Computed values

O substituting for one Ti atom at a depth of 1.3 Å in Al-terminated Al₃Ti(110), oxygen relaxes away from the ideal site by rev-vdW-DF2 (remark: metastable, as the impurity lies lower away from the site) => O z-coordinate relative to the top atoms of the clean slab (positive towards vacuum) -0.06 angstrom, off-site displacement of O 1.83 angstrom, shortest O–Al distance 1.85 angstrom, partial charge on O from Bader analysis -1.75 e, maximum relaxation distance of any host atom 0.44 angstrom
one oxygen atom incorporated substitutionally on the silicon sublattice of TiSi₂ (C54 phase) 2.8 Å below the Si/Ti-terminated (131) surface, a < b < c setting, O relaxes off-site by rev-vdW-DF2 => O z-coordinate relative to the top atoms of the clean slab (positive towards vacuum) -2.83 angstrom, off-site displacement of O 1.31 angstrom, shortest O–Si distance 1.77 angstrom, shortest O–Ti distance 1.95 angstrom, partial charge on O from Bader analysis -1.43 e, maximum relaxation distance of any host atom 0.38 angstrom